crystal, system, theory, work function [eV], shortest distance from the first layer to substrate Cu [Å], Bader charge per atom of the first layer [e], magnitude of the top layer's Hirshfeld spin moment per atom [μB], top layer's d-band centre relative to the Fermi level [eV]
pseudomorphic Fe on Cu(100), 2 monolayers, r²SCAN+rVV10, 4.90, 2.59, 0.15, 2.97, -1.18